crystal & method & remark & singlet TS enthalpy relative to isolated reactants (T = 298 K) [kJ mol⁻¹] \\
\hline
exchange reaction SiH(CH$_{3}$)$_{3}$(g) + Zn(C$_{2}$H$_{5}$)$_{2}$(g) → Si(CH$_{2}$CH$_{3}$)(CH$_{3}$)$_{3}$(g) + ZnH(C$_{2}$H$_{5}$)(g) & PW6B95-D3(BJ)//ωB97X-D3(BJ) & not checked against measurements & 135.6 \\